Computed values

We ran BEEF-vdW on rev-vdW-DF2 geometries on an ordered monolayer of the amine C10H6F17N (R-NH2 → RNH2*, R = 1H,1H,2H,2H-perfluorodecyl) on bare Au(111) (2.75 molecules per nm², 1 per cell) (remark: this kind of calculation missed its lab check; such changes were mostly too negative; without the herringbone reconstruction) and found that its work function shift ΔΦ on coating is -1.15 eV.
When an ordered monolayer of the carboxylic acid C12H25NO2 (R-COOH → RCOO* + ½ H2, R = 11-aminoundecyl) on unmodified tantalum (110) (3.72 molecules/nm², 2 per cell) is calculated with BEEF-vdW on rev-vdW-DF2 geometries (remark: this kind of calculation missed its lab check; such changes were mostly too negative; a carboxylate has bent over, and binds through its carbon too), the work function shift ΔΦ on coating is -1.24 eV.
We ran r2SCAN+rVV10 on rev-vdW-DF2 geometries on an ordered monolayer of the carboxylic acid C12H25NO2 (R-COOH → RCOO* + ½ H2, R = 11-aminoundecyl) on bare Cu(100) (3.94 molecules per nm², 1 per cell) (remark: this kind of calculation missed its lab check; such changes were mostly too negative) and found that its work function shift ΔΦ on coating is -0.60 eV.
When an ordered monolayer of the alcohol C10H5F17O (R-OH → RO* + ½ H2, R = 1H,1H,2H,2H-perfluorodecyl) on unmodified nickel (111) (3.21 molecules/nm², 1 per cell) is calculated with optB88-vdW on rev-vdW-DF2 geometries (remark: this kind of calculation missed its lab check; such changes were mostly too negative; noisy by about 0.05 eV), the work function shift ΔΦ on coating is -0.49 eV.
When an ordered monolayer of the amine C12H27N (R-NH2 → RNH2*, R = dodecyl) on clean wurtzite ZnO(10-10) (3.98 molecules/nm², 2 per cell) is calculated with BEEF-vdW on rev-vdW-DF2 geometries (remark: this kind of calculation missed its lab check; such changes were mostly too negative), the ΔΦ (vacuum level shift, no band bending) is -2.42 eV.
When an ordered monolayer of the sulfonic acid C8H18O3S (R-SO3H → RSO3* + H*, R = octyl, H* on a surface anion) on clean β-Ga2O3(010) (2.91 molecules/nm², 2 per cell) is calculated with optB88-vdW on rev-vdW-DF2 geometries (remark: this kind of calculation missed its lab check; such changes were mostly too negative), the ΔΦ (vacuum level shift, no band bending) is -0.48 eV.
When an ordered monolayer of the carboxylic acid C8H8O2 (R-COOH → RCOO* + H*, R = benzyl, H* on a surface anion) on clean GaN(10-10) surface (3.04 molecules/nm², 1 per cell) is calculated with rev-vdW-DF2 (remark: this kind of calculation missed its lab check; such changes were mostly too negative), the ΔΦ (vacuum level shift, no band bending) is -1.18 eV.
When an ordered monolayer of the phosphonic acid C11H23O3P (R-PO(OH)2 → RPO3H* + ½ H2, R = undec-10-enyl) on unmodified platinum (111) (5 molecules/nm², 1 per cell) is calculated with optB88-vdW on rev-vdW-DF2 geometries (remark: this kind of calculation missed its lab check; such changes were mostly too negative; noisy by about 0.05 eV; includes a rearrangement of the surface), the work function shift ΔΦ on coating is -1.88 eV.
We ran optB88-vdW on rev-vdW-DF2 geometries on an ordered monolayer of the alcohol C18H38O (R-OH → RO* + H*, R = octadecyl, H* on a surface anion) on bare rutile SnO2(110) (4.66 molecules per nm², 2 per cell) (remark: this kind of calculation missed its lab check; sensitive to the slab's thickness; such changes were mostly too negative; protons moved, so the layer isn't quite the equation's product) and found that its ΔΦ (vacuum level shift, no band bending) is -2.17 eV.
We ran BEEF-vdW on rev-vdW-DF2 geometries on an ordered monolayer of the carboxylic acid C11H5F17O2 (R-COOH → RCOO* + ½ H2, R = 1H,1H,2H,2H-perfluorodecyl) on unmodified rhodium (111) (2.68 molecules/nm², 1 per cell) (remark: this kind of calculation missed its lab check; such changes were mostly too negative) and found that its work function shift ΔΦ on coating is -0.68 eV.
When an ordered monolayer of the thiol C11H25NS (R-SH → RS* + H*, R = 11-aminoundecyl, H* on a surface anion) on bare (001) surface of the monoclinic polymorph of WO3 (3.69 molecules/nm², 2 per cell) is calculated with BEEF-vdW on rev-vdW-DF2 geometries (remark: this kind of calculation missed its lab check; such changes were mostly too negative; protons moved, so the layer isn't quite the equation's product), the ΔΦ (vacuum level shift, no band bending) is -2.41 eV.
We ran optB88-vdW on rev-vdW-DF2 geometries on an ordered monolayer of the phosphonic acid C2H7O3P (R-PO(OH)2 → RPO3H* + H*, R = ethyl, H* on a surface anion) on bare AlN(10-10) (3.24 molecules per nm², 1 per cell) (remark: this kind of calculation missed its lab check; such changes were mostly too negative; protons moved, so the layer isn't quite the equation's product) and found that its ΔΦ (vacuum level shift, no band bending) is 0.70 eV.
When an ordered monolayer of the phosphonic acid C2H7O3P (R-PO(OH)2 → RPO3H* + ½ H2, R = ethyl) on bare Al(111) (4.15 molecules per nm², 2 per cell) is calculated with r2SCAN+rVV10 on rev-vdW-DF2 geometries (remark: this kind of calculation missed its lab check; such changes were mostly too negative; a thicker slab binds a little more weakly), the work function shift ΔΦ on coating is -1.97 eV.
When an ordered monolayer of the phosphonic acid C18H39O3P (R-PO(OH)2 → RPO3H* + ½ H2, R = octadecyl) on clean RuAl(110) surface (3.19 molecules/nm², 2 per cell) is calculated with optB88-vdW on rev-vdW-DF2 geometries (remark: this kind of calculation missed its lab check; r2SCAN+rVV10's magnetism here may be an artefact; such changes were mostly too negative; noisy by about 0.05 eV), the work function shift ΔΦ on coating is -1.52 eV.
We ran BEEF-vdW on rev-vdW-DF2 geometries on an ordered monolayer of the amine C4H11N (R-NH2 → RNH2*, R = butyl) on clean β-Mo2N(001) (5.54 molecules/nm², 1 per cell) (remark: this kind of calculation missed its lab check; r2SCAN+rVV10's magnetism here may be an artefact; such changes were mostly too negative; its size may be too small, as electrons can leak through the layer) and found that its work function shift ΔΦ on coating is -2.07 eV.
We ran BEEF-vdW on rev-vdW-DF2 geometries on an ordered monolayer of the alcohol C18H38O (R-OH → RO* + H*, R = octadecyl, H* on a surface anion) on clean MgO(100) surface (3.79 molecules/nm², 1 per cell) (remark: this kind of calculation missed its lab check; such changes were mostly too negative; protons moved, so the layer isn't quite the equation's product) and found that its ΔΦ (vacuum level shift, no band bending) is -0.48 eV.
We ran rev-vdW-DF2 on an ordered monolayer of the thiol C4H10S (R-SH → RS* + ½ H2, R = butyl) on bare CoSi2(111), ending in a Si-Co-Si trilayer (4.1 molecules per nm², 2 per cell) (remark: this kind of calculation missed its lab check; such changes were mostly too negative) and found that its work function shift ΔΦ on coating is -1.82 eV.
When an ordered monolayer of the silanetriol C6H3F5O3Si (O-H* + R-Si(OH)3 → O-Si(OH)2R* + H2O, R = pentafluorophenyl) on OH-terminated α-Al2O3(0001) with a bridging OH density of 15.3 nm⁻² (2.56 molecules/nm², 1 per cell) is calculated with r2SCAN+rVV10 on rev-vdW-DF2 geometries (remark: this kind of calculation missed its lab check; such changes were mostly too negative; the silanes aren't cross-linked), the ΔΦ (vacuum level shift, no band bending) is 2.16 eV.
When an ordered monolayer of the carboxylic acid C8H8O2 (R-COOH → RCOO* + ½ H2, R = benzyl) on unmodified silver (111) (3.47 molecules/nm², 1 per cell) is calculated with rev-vdW-DF2 (remark: this kind of calculation missed its lab check; such changes were mostly too negative), the work function shift ΔΦ on coating is -0.26 eV.
When an ordered monolayer of the thiol C4H10S (R-SH → RS* + ½ H2, R = butyl) on bare Ti(0001) (4.49 molecules per nm², 1 per cell) is calculated with rev-vdW-DF2 (remark: this kind of calculation missed its lab check; r2SCAN+rVV10's magnetism here may be an artefact; such changes were mostly too negative; without spin, though the layer may be magnetic), the work function shift ΔΦ on coating is -1.94 eV.
We ran optB88-vdW on rev-vdW-DF2 geometries on an ordered monolayer of the carboxylic acid C5H10O2 (R-COOH → RCOO* + H*, R = butyl, H* on a surface anion) on clean RuO2(110) surface (3.4 molecules/nm², 2 per cell) (remark: this kind of calculation missed its lab check; r2SCAN+rVV10's magnetism here may be an artefact; such changes were mostly too negative; noisy by about 0.05 eV; without spin, though the layer may be magnetic) and found that its work function shift ΔΦ on coating is -0.75 eV.
We ran rev-vdW-DF2 on an ordered monolayer of the sulfonic acid C4H10O3S (R-SO3H → RSO3* + ½ H2, R = butyl) on clean TiN(100) surface (3.74 molecules/nm², 1 per cell) (remark: this kind of calculation missed its lab check; such changes were mostly too negative) and found that its work function shift ΔΦ on coating is 1.07 eV.
When an ordered monolayer of the alkyne C6H10 (C-H* + R-C≡CH → C-CH=CHR*, R = butyl) on diamond(111) surface whose top C atoms each carry one H (4.56 molecules/nm², 1 per cell) is calculated with BEEF-vdW on rev-vdW-DF2 geometries (remark: this kind of calculation missed its lab check; such changes were mostly too negative), the ΔΦ (vacuum level shift, no band bending) is -0.47 eV.
We ran optB88-vdW on rev-vdW-DF2 geometries on an ordered monolayer of the carboxylic acid C13H23F3O2 (R-COOH → RCOO* + H*, R = 12,12,12-trifluorododecyl, H* on a surface anion) on clean (101) facet of anatase-phase TiO2 (3.88 molecules/nm², 3 per cell) (remark: this kind of calculation missed its lab check; such changes were mostly too negative; protons moved, so the layer isn't quite the equation's product) and found that its ΔΦ (vacuum level shift, no band bending) is -0.28 eV.
We ran optB88-vdW on rev-vdW-DF2 geometries on an ordered monolayer of the phosphonic acid C18H39O3P (R-PO(OH)2 → RPO3H* + ½ H2, R = octadecyl) on unmodified niobium (110) (3.72 molecules/nm², 2 per cell) (remark: this kind of calculation missed its lab check; such changes were mostly too negative; noisy by about 0.05 eV) and found that its work function shift ΔΦ on coating is -1.98 eV.
When an ordered monolayer of the carboxylic acid C11H5F17O2 (R-COOH → RCOO* + ½ H2, R = 1H,1H,2H,2H-perfluorodecyl) on bare WC(0001), ending in W (2.73 molecules per nm², 1 per cell) is calculated with r2SCAN+rVV10 on rev-vdW-DF2 geometries (remark: this kind of calculation missed its lab check; such changes were mostly too negative; a carboxylate has bent over, and binds through its carbon too), the work function shift ΔΦ on coating is -0.24 eV.
We ran optB88-vdW on rev-vdW-DF2 geometries on an ordered monolayer of the phosphonic acid C6H7O3P (R-PO(OH)2 → RPO3H* + ½ H2, R = phenyl) on unmodified rhenium (0001) (3.81 molecules/nm², 2 per cell) (remark: this kind of calculation missed its lab check; such changes were mostly too negative; noisy by about 0.05 eV) and found that its work function shift ΔΦ on coating is -2.59 eV.
We ran r2SCAN+rVV10 on rev-vdW-DF2 geometries on an ordered monolayer of the amine C18H39N (R-NH2 → RNH2*, R = octadecyl) on bare GeO2(110) in the rutile structure (3.74 molecules/nm², 2 per cell) (remark: this kind of calculation missed its lab check; sensitive to the slab's thickness; such changes were mostly too negative) and found that its ΔΦ (vacuum level shift, no band bending) is -3.32 eV.
We ran optB88-vdW on rev-vdW-DF2 geometries on an ordered monolayer of the thiol C2H6S (R-SH → RS* + ½ H2, R = ethyl) on bare Ir(111) (4.49 molecules per nm², 2 per cell) (remark: this kind of calculation missed its lab check; such changes were mostly too negative; noisy by about 0.05 eV) and found that its work function shift ΔΦ on coating is -2.06 eV.
When an ordered monolayer of the alcohol C18H38O (R-OH → RO* + H*, R = octadecyl, H* on a surface anion) on bare tetragonal SrTiO3(001), TiO2-ended (3.3 molecules/nm², 1 per cell) is calculated with optB88-vdW on rev-vdW-DF2 geometries (remark: this kind of calculation missed its lab check; such changes were mostly too negative), the ΔΦ (vacuum level shift, no band bending) is -0.66 eV.
We ran optB88-vdW on rev-vdW-DF2 geometries on an ordered monolayer of the thiol C11H25NS (R-SH → RS* + ½ H2, R = 11-aminoundecyl) on unmodified cobalt (0001) (3.81 molecules/nm², 1 per cell) (remark: this kind of calculation missed its lab check; such changes were mostly too negative; noisy by about 0.05 eV) and found that its work function shift ΔΦ on coating is -2.02 eV.
When an ordered monolayer of the carboxylic acid C8H8O2 (R-COOH → RCOO* + H*, R = benzyl, H* on a surface anion) on bare (-111) surface of the monoclinic polymorph of HfO2 (4.58 molecules/nm², 2 per cell) is calculated with BEEF-vdW on rev-vdW-DF2 geometries (remark: this kind of calculation missed its lab check; such changes were mostly too negative), the ΔΦ (vacuum level shift, no band bending) is -0.79 eV.